[r²SCAN+U] O4ScV2 [#141]: incompressibility = 185 GPa
[r²SCANh] Cu3SiO4 [C2]: calculated energy band gap = 0.76 eV